DFT results

crystal	system	theory	remark	result
clean GaAs(001) with the c(4×4)β reconstruction	reaction NH3(g) → NH2* + H* (dissociative adsorption) at the two atoms of one dimer (bare As and bare As), dimer at the centre of its block, simulation cell of 1.28 nm²	HSE06-D3(BJ)//r2SCAN+rVV10	not checked against measurements	adsorption energy before reaction (negative if bound) -0.30 eV
fluorine-passivated Ge(100)-2×1 surface with one fluorine atom on each dimer atom	etch step (*Ge)2(*GeF)GeF + H2O(g) → (*Ge)2GeF(OH) + *GeHF (H2O breaking the Ge-Ge dimer bond), 1.28 nm² slab model	HSE06-D3(BJ)//r2SCAN+rVV10	not checked against measurements	reactant adsorption energy (negative if bound) -0.63 eV; reaction energy ΔE_r (product relative to isolated reactants) -0.58 eV
α-cristobalite SiO2(101) with 4.9 single silanols per nm²	reaction O-H* + VCp2 → O-V(C5H5)* + CpH (first ligand exchange), 1.63 nm² cell	r2SCAN+rVV10	not checked against measurements	adsorption energy before reaction (negative if bound) -0.74 eV; energy of reaction from isolated reactants to isolated products, at the best site identified 0.48 eV
Si(100)-(2×1), with one H on each dimer atom	reaction Si-H* + Mn(iPr-amd)2 → Si-Mn(iPr-amd)* + HiPr-amd (ligand exchange on a hydrogen-ended surface; iPr-amd = N,N'-diisopropylacetamidinato), 1.18 nm² cell	HSE06-D3(BJ)//r2SCAN+rVV10	not checked against measurements	adsorption energy before reaction (negative if bound) -1.07 eV; overall reaction energy, from separated reactants to separated products 0.27 eV; energy of reaction from isolated reactants to isolated products, at the best site identified 0.04 eV; reaction energy ΔE, separated reactants → adsorbed products (before desorption) -1.40 eV; desorption energy of the gas-phase product 1.66 eV
hydroxylated m-ZrO2(-111) with 4.5 bridging OH per nm²	reaction O-H* + AlEt3 → O-AlEt2* + C2H6 (first ligand exchange), lateral cell size 1.33 nm²	HSE06-D3(BJ)//r2SCAN+rVV10	not checked against measurements; includes a rearrangement of the surface	reactant adsorption energy (negative if bound) -2.40 eV
CuCl(110)	ligand transfer Cl* + Hacnac → acnac* + HCl (acnac = 4-iminopent-2-en-2-olate), which hands acnac to a top Cu atom (originally bonded to 3 Cl), 1.60 nm² cell	HSE06-D3(BJ)//r2SCAN+rVV10	not checked against measurements; other bonds change too; the whole slab distorted, so it may not be the real surface	adsorption energy before reaction (negative if bound) -1.02 eV
H/Ge(001)-(2×1)	reaction BCl3(g) + H* → BCl2* + HCl(g) (exchange with a surface group; the two bonds swap partners) at a surface Sn atom next to Ge, lateral cell area of 2.56 nm²	RPBE//r2SCAN+rVV10	not checked against measurements	adsorption energy before reaction (negative if bound) 0.34 eV; overall reaction energy, from separated reactants to separated products 0.73 eV; reaction energy ΔE, separated reactants → adsorbed products (before desorption) 0.97 eV; desorption energy of the gas-phase product -0.24 eV
(10-10)-oriented AlN with one Al–OH bond per surface Al and one N–H bond per surface N	etch step *Al + *NH2 + HCl(g) → *Al-Cl + NH3(g) (HCl turning NH2 into NH3; once the site has reacted with 1 HCl), 0.93 nm² slab model	rev-vdW-DF2//r2SCAN+rVV10	not checked against measurements; the surface is metastable, as it has a lower form	reactant adsorption energy (negative if bound) -0.44 eV